Computed values

crystal  space group  theory  net magnetic moment [μB/atom]
cubic LiCa2Tl  Fm-3m  r²SCAN  0.0
rhombohedral FeCrO3  R-3  GGA-PBE  0.4
Mn3InO5  R3m  r2SCAN+U  0.0
tetragonal K2OsTaO6  P4/mmm  r²SCAN  0.0